Computed values

tetragonal Pb2FeNbO6 [P4/mmm, no. 123] was studied in PBE, where its electronic density of states near the Fermi level (within about 0.2 eV) equals 0.309 states/eV per atom, its electron spin polarization in an energy window around E_F equals -43.36 % and its largest single-site spin moment (m_max) equals 3.236 μ_B. In the lab, PbFe0.5Nb0.5O3 (alloy, rhombohedral perovskite, R3) shows an ordered moment of 0.8 μB (polycrystal, for Fe, 77 K, neutron diffraction).